{"compound": "luzonite Ga0.75Al0.25As", "space_group": "P-43m", "system": "W_Al, chemically ordered alloy", "method": "DD-RSH-CAM", "d_min(W–As), q = -1 [Å]": 2.43, "distance of the W atom from the lattice site, charge -1 [Å]": 0.02}